When a C–Pt defect pair (C_i–Pt_Si) in diamond cubic silicon (Fd-3m, cubic) (N↑ − N↓ equivalent to 1 μB at q = +1 and 0 μB at q = 0, higher-lying local minimum at q = 0) is calculated with HISS (remark: the same atoms are lower as another defect), the configuration-coordinate difference ΔQ between the q = +1 and q = 0 equilibrium geometries is 1.13 amu^½ Å and the largest shift in atomic position between the relaxed +1 and 0 charge states is 0.07 Å.
When a native O interstitial (O_i) in monoclinic zirconium oxide (P2_1/c, monoclinic) (overall spin moment 0 μB when the defect charge is +2, 1 μB when it is +1) is calculated with DD-r2SCAN (remark: one charge is never the lowest (negative U)), the configuration-coordinate difference ΔQ between the q = +2 and q = +1 equilibrium geometries is 4.25 amu^½ Å and the largest shift in atomic position between the relaxed +2 and +1 charge states is 0.55 Å.
We ran HISS on an Al-on-Si substitution (AlSi) in beta-silicon carbide (overall spin moment 1 μB when the defect charge is 0, 0 μB when it is -1) and found that its configuration-coordinate difference ΔQ between the q = 0 and q = -1 equilibrium geometries is 0.90 amu^½ Å and its largest shift in atomic position between the relaxed 0 and -1 charge states is 0.10 Å.
When Zr on C's site in C (Fd-3m) (net spin 1 μB at charge +1 and 0 μB at charge 0) is calculated with HSE06 hybrid DFT, the configuration-coordinate difference ΔQ between the q = +1 and q = 0 equilibrium geometries is 1.32 amu^½ Å and the largest shift in atomic position between the relaxed +1 and 0 charge states is 0.12 Å.
When Ta at an interstitial site (Ta_i) in wurtzite gallium(III) nitride (N↑ − N↓ equivalent to 1 μB at q = +2 and 0 μB at q = +1, higher-lying local minimum at q = +1) is calculated with HSE06 hybrid DFT (remark: the same atoms are lower as another defect), the configuration-coordinate difference ΔQ between the q = +2 and q = +1 equilibrium geometries is 6.35 amu^½ Å and the largest shift in atomic position between the relaxed +2 and +1 charge states is 0.60 Å.
We ran HISS on an Al-on-N antisite (AlN) in wurtzite aluminum nitride (P6_3mc, hexagonal) (overall spin moment 3 μB when the defect charge is +1, 2 μB when it is 0) and found that its configuration-coordinate difference ΔQ between the q = +1 and q = 0 equilibrium geometries is 1.99 amu^½ Å and its largest shift in atomic position between the relaxed +1 and 0 charge states is 0.26 Å.
We ran HSE06 hybrid DFT on H_i close to the Ge(001)–Al2O3 boundary (Al2O3 on the lower Ge(001) face, interface 2, 7.0 Å into the Ge, bonded to 2 Ge for q = +1, to 1 Ge for q = -1) (remark: one site in one model; this method missed its lab check; includes rebonding) and found that its configuration-coordinate difference ΔQ between the +1 and -1 charge states is 9.7 amu^½ Å.
When a Ga-on-Ge substitution (GaGe) in rutile germanium oxide (overall spin moment 1 μB when the defect charge is 0, 0 μB when it is -1) is calculated with HSE06 hybrid DFT, the configuration-coordinate difference ΔQ between the q = 0 and q = -1 equilibrium geometries is 2.18 amu^½ Å and the largest shift in atomic position between the relaxed 0 and -1 charge states is 0.16 Å.
When a Rh-on-Hf substitution (RhHf) in HfZrO4 (HZO) (Pc, monoclinic) (N↑ − N↓ equivalent to 0 μB at q = -3 and 1 μB at q = -4, higher-lying local minimum at q = -3) is calculated with DD-r2SCAN (remark: it has rearranged away from the named sites; one charge is never the lowest (negative U)), the configuration-coordinate difference ΔQ between the q = -3 and q = -4 equilibrium geometries is 4.40 amu^½ Å and the largest shift in atomic position between the relaxed -3 and -4 charge states is 0.54 Å.
We ran r2SCAN meta-GGA on an Al-on-Y substitution (AlY) in cubic yttrium(III) oxide (Ia-3, cubic) (Y site with O coordination number 6 and average bond distance 2.28 Å, supercell moment 0 μB for charge 0, 1 μB for charge -1) and found that its configuration-coordinate difference ΔQ between the q = 0 and q = -1 equilibrium geometries is 2.69 amu^½ Å and its largest shift in atomic position between the relaxed 0 and -1 charge states is 0.14 Å.
When a Se-on-O substitution (SeO) in beta-gallia (C2/m, monoclinic) (O site, CN = 3 (Ga), d_avg = 1.91 Å, M = 0 μB (q = +4), 1 μB (q = +3), metastable at q = +4) is calculated with HSE06 hybrid DFT (remark: it has rearranged away from the named sites; one charge is never the lowest (negative U); an unsure charge correction), the configuration-coordinate difference ΔQ between the q = +4 and q = +3 equilibrium geometries is 5.04 amu^½ Å and the largest shift in atomic position between the relaxed +4 and +3 charge states is 0.45 Å.
When a vacancy–C defect pair (VO–CO) in baddeleyite-type hafnium dioxide (4-fold Hf-coordinated O site (mean distance 2.20 Å) and 4-fold Hf-coordinated O site (mean distance 2.20 Å), total magnetic moment 1 μB for q = -1 and 0 μB for q = -2, metastable configuration for q = -1) is calculated with r2SCAN meta-GGA, the configuration-coordinate difference ΔQ between the q = -1 and q = -2 equilibrium geometries is 2.69 amu^½ Å and the largest shift in atomic position between the relaxed -1 and -2 charge states is 0.10 Å.